Calculated properties

At the r2SCAN on r2SCAN+rVV10 geometries level, a free-standing (-111) slab of monoclinic (P21/c) ZrO2 with 6 cation layers (H2O-covered faces (2 per face), doped with 2 Gd on Zr sites and 1 O vacancy per 44 Å² cell, dopants one cation layer below the surface) (remark: not checked against measurements) shows an energy of solution of bixbyite Gd2O3 with formation of monoclinic ZrO2 of 0.447 eV per Gd.

According to HSE06 on r2SCAN geometries, an O atom (bonded to 2 In and 1 Zn; to 2 In and 2 Zn without the defect; 1.68 Å from the defect) at interstitial H (charge +1; as a hydroxyl; nearest metals Zn at 2.4 Å, In at 2.5 Å, In at 2.6 Å, In at 2.7 Å and In at 3.0 Å) in In-Ga-Zn oxide (amorphous, 5:1:6 metal atomic ratio) (remark: such values missed their lab check; a learned potential made the glass; the structure isn't a minimum in HSE06) has a ¹⁷O C_Q of 2.64 MHz.

At the HSE06-D3(BJ)//r2SCAN+rVV10 level, the reaction MgCl2* + DME(g) → MgCl2(DME)* (DME = 1,2-dimethoxyethane) at a top Mg atom (originally bonded to 5 O) on clean MgO(100) (1.41 nm² supercell) (remark: not checked against measurements; a state may be metastable) shows a reaction energy for uptake of the ligand of -1.33 eV.

At the DFT (PBEsol) level, the band of the Mo-Cl stretch of Cl bonded to Mo (one mode per cell) at the reacting site before the step O-H* + (O)2MoCl3* → (O)3MoCl2* + HCl (earlier: MoCl5 binds at O-H and loses Cl as HCl, then the grafted group loses Cl as HCl to another O-H) on amorphous SiO2 with 4.1 OH per nm² (1.5 nm² cell) (remark: not checked against measurements; one small patch, and a learned potential made the glass; less sure, as it couples to atoms that were held) shows an out-of-plane IR intensity per cell of 18 km/mol.

According to rev-vdW-DF2, CF3CHO* dissociation to CF3CO* + H* on N/Ir(111) with 3.9 N atoms/nm² (supercell area of 1.03 nm²) has a r(C···H) of the scissile bond in the transition structure of 1.34 Å, a modulus of the imaginary harmonic frequency of the transition structure on a rigid slab of 75 1/cm, a net QTAIM charge on the adsorbate in the transition state of -0.47 e and a ΔZPE‡ (forward) of -0.12 eV.

According to r2SCAN+rVV10, the ligand transfer F* + CCl4 → Cl* + CFCl3, which hands Cl to a top Hf atom (originally bonded to 5 F and 3 O) on fluorinated (-111)-oriented slab of monoclinic HfO2 with 18.3 × 10¹⁴ fluorine atoms per cm² (1.31 nm² supercell) (remark: other bonds change too; the product has a lower form; the starting site has a lower form; the surface is metastable, as it has a lower form) has a zero-point contribution to the reaction energy with reactants and products both at infinite separation of 0.02 eV.

At the HSE06 on r2SCAN geometries level, an O atom (bonded to 1 In and 2 Ga; 3.66 Å from the defect) at an O vacancy (charge +2; the missing O was bonded to 2 In and 2 Zn; nearest metals Zn at 2.1 Å, In at 2.2 Å, In at 2.3 Å, Zn at 2.5 Å and Ga at 2.7 Å) in amorphous InGaZnO4 (cooled at 3 K/ps) (remark: such values missed their lab check; a learned potential made the glass; includes a lasting rearrangement of the glass) shows a ¹⁷O C_Q of 5.44 MHz.

At the DFT (PBEsol) level, a 6-atom Zn cluster on TiN(111), with a full layer of NH in the places of the next N (lowest form found, unreacted with the surface) (remark: the same calculation in r2SCAN+rVV10 missed its lab check; includes a change of depth between the clusters; an idealized termination) shows a splitting energy into 4-atom + 2-atom adsorbed clusters of 0.88 eV and a splitting energy into 3-atom + 3-atom adsorbed clusters of 1.43 eV.

According to RPBE//rev-vdW-DF2, N2O adsorbed on the Rh(111) surface precovered with 9.9 × 10^14 O atoms/cm² (supercell area of 1.01 nm²) (remark: the same calculation in rev-vdW-DF2 missed its lab check on clean surfaces; the search may have missed a lower arrangement of the layer; it binds differently on the clean surface) has a ΔΔE_ads vs. clean surface (positive = weaker binding) of -0.11 eV.

According to PBEsol ΔSCF on HSE06 geometries, an O atom (bonded to 3 Al at 1.81 to 1.97 Å; 1.6 Å from the defect's centre; 3.4 Å into the amorphous Al2O3 from the interface at the N face (000-1) of GaN) at interstitial H (charge +1; 2.1 Å into the amorphous Al2O3 from the interface at the N face (000-1) of GaN) in a stack of Al2O3 on GaN(0001) (remark: atoms' shifts narrowly missed their lab check; one small model of the interface; the glass has partly ordered; includes a wider rearrangement of the stack) has a change in the same atom's O 1s binding energy on introducing the defect of 1.07 eV, an initial-state contribution to the O 1s core-level shift relative to the same atom without the defect of 1.34 eV and a final-state relaxation contribution to the O 1s BE shift vs. the same atom with no defect of -0.27 eV.

According to DFT (PBEsol), the band of the antisymmetric C-H stretch of CH2 bonded to two C (mixed with the antisymmetric C-H stretch of CH2 bonded to C and Si; antisymmetric C-H stretch of CH3 bonded to C; one mode per cell) at the reacting site after the step O-H* + Si(nPr)Cl3 → O-Si(nPr)Cl2* + HCl on α-Al2O3(0001) (hydroxylated, bridging OH: 15.3 nm⁻²) (1.4 nm² surface cell) (remark: the product may have lower forms) has a mean length of the bonds involved in the stretch of 1.105 Å.

According to r2SCAN+rVV10, a W atom (bonded to 6 F, and to N and Ta of the surface) of intact adsorbed WF6 on bare cubic TaN(100), distorted (coverage 0.65 per nm²) (remark: the thin slab distorts; the surface is metastable, as it has a lower form; a lower magnetic state wasn't used; a bond of the surface opens) has a W-F bond length (min) of 1.91 Å, a length of the longest tungsten–fluorine bond of 2.16 Å, a bond length between adsorbate W and surface N of 2.20 Å, a bond length between adsorbate W and surface Ta of 2.56 Å and a height relative to the topmost heavy atom of the surface before adsorption of 1.6 Å.

According to HSE06 hybrid DFT, Pd on the Ge site in rutile GeO2 (paramagnetic S = 1/2 center, net charge -1, roughly C2h geometry) has a spin population summed over all Ge atoms of 0.02 electrons, a spin population summed over all O atoms of 0.31 electrons and a spin population summed over all Pd atoms of 0.66 electrons.

According to rev-vdW-DF2//r2SCAN+rVV10, SiF4 on hydroxylated wurtzite-phase ZnO(0001) carrying 5.6 μ-OH groups per nm² (associative (non-dissociative) adsorption at 0.92 nm⁻²) (remark: not checked against measurements; the slab has an unscreened polarization field; a bond of the surface opens) has a ΔE_ads (negative means binding) of -1.45 eV.

At the ωB97X-D3(BJ) level, an intermediate in the gas-phase formation of Y(C2H5)Cl2 and Al(C2H5)2Cl from YCl3 and Al(C2H5)3 via ligand exchange (singlet state, after bond formation but before bond cleavage) shows an Y–Cl separation for the bond that undergoes scission in the reaction of 2.58 Å, a MBO of the Y–Cl bond that breaks in the reaction of 0.61, an Al–C separation for the bond that undergoes scission in the reaction of 2.09 Å, a MBO of the Al–C bond that breaks in the reaction of 0.67, an Y-C bond distance (bond that forms during the reaction) of 2.48 Å and an Y-C Mayer bond order (bond formed by the reaction) of 0.41.

At the DLPNO-CCSD(T)/CBS//B3LYP-D4 plus ωB97M-V/SMD solvation level, Si–N bond cleavage by aqueous HF2⁻ in the silicon nitride cluster model SiF3-NHSiH3 (etchant 1 mol dm⁻³, 1 additional explicit solvent water, associative mechanism) (remark: this method missed its lab check; with so few waters the barrier may be far off; ωB97M-V's Si-N barriers are far below those from measured etch rates) shows a Gibbs free energy of activation ΔG‡ at 25 °C for the greatest climb from the reactants or any previously reached minimum of 37.8 kJ/mol and a log10(k_Eyring/s⁻¹) per bond at 25 °C with 1 mol/L etchant of 6.2.

At the rev-vdW-DF2 on r2SCAN+rVV10 geometries level, one H2 molecule in amorphous LaAlO3 (at one cell's bottleneck, in a ring of 2 Al, 2 La and 4 O atoms, centred 1.79 Å from the nearest atom of the undisturbed glass, closest contact H to O 1.81 Å) (remark: not checked against measurements; a learned potential made the glass; for the intact gas, which may also react with the glass) shows an overall permeation barrier along the optimal minimum-energy path (MEP) through the glass, referenced to the isolated gas species of 1.25 eV and an overall diffusion barrier along the optimal minimum-energy path (MEP) through the glass, referenced to the lowest-energy site of 1.26 eV.

According to HSE06 (partly with r2SCAN force constants) + T-matrix, B on the Be site in bromellite (BeO) (charge state -1, B relaxed off-center) (remark: not checked against measurements; the defect's scattering is probably a little low; a charged defect's resonance can depend on the cell's size) has a lowest resonant phonon-scattering frequency, sharp or broad, from the scattering phase shifts of 5.4 THz.

According to r2SCAN on r2SCAN+rVV10 geometries, a Cl atom (bonded to 3 F, and to N of the surface) of intact adsorbed ClF3 on NH2/H-terminated Si(100)-(2×1) (one of each per dimer, all NH2 on the same side of the dimer row) (adsorbate coverage of 0.85 per nm²) (remark: at best metastable, as a reacted form is lower; less sure, as electrons probably drifted into a level that the hole pulls down) has a net Bader charge of the core-ionized chlorine atom, core-hole charge included of 0.99 e and an adsorbate Bader electron gain in the core-hole state (overstates charge transfer) of 0.67.

According to harmonic transition-state theory on rev-vdW-DF2, CHCHCHCC(ads) → C2H2(ads) + CHCC(ads) on mixed-terminated (Hf/N) HfN(100) (remark: this method missed its lab check on barriers) has a log10 of the forward rate constant in s⁻¹ at 200 °C of 0.6, a log10 of the forward rate constant in s⁻¹ at 300 °C of 2.7, a log10 of the forward rate constant in s⁻¹ at 400 °C of 4.2 and a log10 of the reverse rate coefficient in s⁻¹ per surface site at 300 °C, for unit coverages of the reacting species of 9.9.

At the rev-vdW-DF2//r2SCAN+rVV10 level, the reaction In(CH3)3(g) + NH2* → NH(In(CH3)2)* + CH4(g) (exchange with a surface group; the two bonds swap partners) at a surface In atom on otherwise clean (10-10)-oriented InN surface (co-adsorbed H on an adjacent N, slab supercell with 1.61 nm² surface area per side) (remark: not checked against measurements; other bonds change too; the surface rearranged as it relaxed) shows a ΔE_rxn from the separated reactants to the separated products of -1.60 eV, a reaction energy from separated reactants to adsorbed products, before desorption of -1.79 eV and an energy cost of desorbing the gaseous product from the surface of 0.18 eV.

According to rev-vdW-DF2 on r2SCAN+rVV10 geometries, Ga single atom on pristine 1H-phase WSe2 monolayer, free-standing (remark: not checked against measurements) has an activation energy for penetration of the sheet from its lowest-energy site of 3.92 eV.

According to r2SCAN molecular dynamics, the recoil ejection of SiCl from the surface of Cl:Si0.5Ge0.5(100)-2×1 with one terminal Cl on each of the two atoms of every dimer (8.721 eV recoil along the outward surface normal applied to SiCl as a unit, 2 Si-Si and 1 Si-Ge surface bonds, Si 2.10 Å beneath the topmost atom, 1.22 nm² supercell, T = 0 K, single MD trajectory) has a ΔE_pot at 120.33 fs of 6.49 eV and a ΔE_pot at 151.7 fs of 6.41 eV.

At the PW6B95-D3(BJ)//ωB97X-D3(BJ) level, the reactant complex of the gas-phase protolysis In(OH)Cl2 + H2O → In(OH)2Cl + HCl (singlet) (remark: not checked against measurements) shows an enthalpy minus the summed enthalpies of the isolated reactants, all at 298 K of -70.7 kJ/mol.

According to ωB97M-V//ωB97X-D3(BJ), the gas-phase adduct of Ti(OH)Br3 with H2O preceding protonolysis to Ti(OH)2Br2 and HBr (spin singlet) (remark: not checked against measurements) has an enthalpy minus the summed enthalpies of the isolated reactants, all at 298 K of -37.2 kJ/mol.

At the PBEsol with a finer k-mesh on r2SCAN+rVV10 geometries level, a shorted metal-ferroelectric-metal structure of Pca2_1 Hf0.5Zr0.5O2(001) with Ti-terminated TiN(111) as top and bottom electrodes (8 cation planes thick, ordered alloy, rock-salt TiN strained to fit the film, abrupt single-domain model, polarization counted from cubic fluorite, with 1/2 O added and 1/2 H added for each outermost cation at its top interface, at the top electrode) (remark: the same calculation in r2SCAN+rVV10 missed its lab check; includes any change in the interface's bonding) shows a switching-induced shift of the electron injection barrier (P away from minus toward the electrode) of -0.25 eV.

According to LAK on r2SCAN geometries, a Zn atom (bonded to 4 O; 3.61 Å from the defect) at interstitial H (charge -1; as H on metal; nearest metals Zn at 1.7 Å, Zn at 1.8 Å, Zn at 2.3 Å, Zn at 2.4 Å and Zn at 2.7 Å) in amorphous oxide of Ga and Zn in the atomic ratio 1:1 (remark: such values missed their lab check; a learned potential made the glass; usually not the lowest form at this charge; includes a lasting rearrangement of the glass) has a zinc-67 quadrupolar coupling C_Q of -18.7 MHz.

According to r2SCAN meta-GGA, C on the O site paired with Ca on the Zr site in monoclinic ZrO2 (space group P2_1/c) (charge -2, at a 3-fold site of O, C1 symmetry, atom: the defect's C, with 1 O and 3 Zr as neighbours) has an Einstein wavenumber ν̃_E in the stiffest direction with the remaining atoms held fixed of 725 1/cm, an Einstein wavenumber along the intermediate principal axis (all other atoms fixed) of 457 1/cm and an Einstein wavenumber along the softest principal axis (all other atoms fixed) of 447 1/cm.

According to HSE06 ΔSCF on r2SCAN+rVV10 geometries, a Cl atom (in AlClHO; bonded to Al; accepting an H bond from O) of the adsorbed product of the step O-AlMeCl* + H2O → O-AlCl(OH)* + CH4 (earlier: AlMe2Cl monomer binds at O-H and loses Me as CH4) on hydroxylated hexagonal La2O3(0001), with 10.0 OH per nm² (coverage 0.83 per nm²) (remark: its lab check passed, but had no case like this; one of several forms of this termination; the surface is metastable, as it has a lower form; the product may have lower forms; a little less sure, as it converged slowly) has a Cl 2p3/2 BE (vs. E_vac of the adsorbate-free surface, one-point calibration to experiment) of 202.97 eV.

At the DFT (PBEsol) level, B1 SrO with 2 substitutional Mg on the Sr sublattice per 16-formula-unit supercell (monoclinic Cm, one special quasirandom structure, stress-free, pseudocubic axes a ≤ b ≤ c) (remark: the same calculation in r2SCAN+rVV10 missed its lab check; the cell is polar, so this may be a frozen ferroelectric's response) shows a soft-mode frequency ωs in the a direction of 42 1/cm, a polar soft-mode frequency ωSM along b of 213 1/cm, an ω_soft (E ∥ c) of 213 1/cm, a Δε_soft/ε_ion along a of 0.77, a soft-mode share of the b-axis lattice permittivity of 0.12 and a fraction of the c-axis ionic permittivity due to the soft mode of 0.12.

At the DD-RSH-CAM level, Fe on In's site in InAl3P4 (space group P-43m) (an ordered alloy) (remark: this method missed its lab check) shows a highest thermodynamically stable charge state of 0.00 e and a lowest stable charge state q of -1 e.

According to DFT (PBEsol), Ti diffusion along the (10-13)[1-210] symmetric tilt grain boundary in hcp Ru (remark: the same calculation in r2SCAN missed its lab check) has a sum of migration energy along [1-210] and any defect formation energy of 3.40 eV, a sum of migration energy along [30-3-2] and any defect formation energy of 5.10 eV, a minimum activation energy over directions, referenced to bulk diffusion of -1.92 eV and an activation energy in the easiest direction minus the bulk value, plus the segregation energy of -2.37 eV.